DFT results

compound & space group & case & theory & remark & result & experiment \\
\hline
tetragonal Bi$_{2}$FeAlO$_{6}$ & P4/mmm & at 12 GPa & PBE+U & doubtful & net spin moment 0.5 μ_B/atom & - \\
monoclinic Sn$_{2}$Ge$_{2}$SSe$_{3}$ & Pm & -1% biaxial strain in the (001) plane & rev-vdW-DF2 & - & strain energy E$_{s}$ 1.497 meV/atom; average in-plane stress (σ$_{xx}$ + σ$_{yy}$)/2 (tensile > 0) -0.898 GPa & - \\
rhombohedral bismuth ferrite & R3m & - & GGA-PBEsol & - & density 8.909 g/cm^3; mean nearest-neighbour (NN) spacing 1.986 Å; lattice constant a 5.423 Å; lattice parameter c 6.868 Å; shortest interatomic distance involving Bi 2.271 Å & BiFeO3 (R3c): density 8.39 g/cm³ (polycrystal, X-ray) \\
hexagonal Pt$_{2}$Ge & P6$_{3}$/mmc & - & GGA-PBE & - & mean density of states in a window of roughly ±0.2 eV centred on E$_{F}$ 0.562 states/eV per atom & - \\
hexagonal InGaO$_{3}$ & P6$_{3}$/mmc & +3% uniaxial strain along [0001] & GGA-PBEsol & - & direction-averaged hole mass m$_{h}$ (harmonic mean) 1.701 m₀; strain energy E$_{s}$ 5.988 meV/atom; uniaxial tensile stress (negative in compression) 5.899 GPa & - \\
rhombohedral GaAlAsSb & R3m & - & PET-MAD-S 1.6+D3(BJ) (machine-learned potential) & - & atomic volume 25 Å³ per atom & - \\
orthorhombic HfWO$_{5}$ & Pmma & at 5 GPa & PET-MAD-S 1.6 (machine-learned potential) & without LO-TO splitting & highest phonon wavenumber at q = 0 (without LO–TO splitting) 1011 cm⁻¹ & - \\
B2 AuCd & Pm-3m & - & GGA-PBEsol & without LO-TO splitting & highest phonon wavenumber at q = 0 (without LO–TO splitting) 124 cm⁻¹ & - \\
pyrochlore lutetium titanate & - & - & PBE0 & - & calculated electronic band gap 5.1 eV & - \\
4H-germanium & - & - & GGA-PBEsol & - & modulus of rigidity (Hill average) 44.50 GPa; Hill Young's modulus E$_{H}$ 108.3 GPa; stiffness matrix element C11 127.9 GPa; stiffness matrix element C12 35.01 GPa; stiffness matrix element C13 27.39 GPa; stiffness matrix element C33 138.9 GPa & Ge (Fd-3m): shear modulus 55 GPa (polycrystal, 298 K), Young's modulus 130 GPa \\
Ti2WGe6 & C222 & +3% biaxial strain in the (001) plane, other dimensions held & r2SCAN+rVV10 & - & mean density of states in a window of roughly ±0.2 eV centred on E$_{F}$ 0.309 states/eV per atom & - \\
hexagonal TiMoN$_{2}$ & P6$_{3}$/mmc & - & HSEsol & - & calculated electronic band gap 0.0 eV & - \\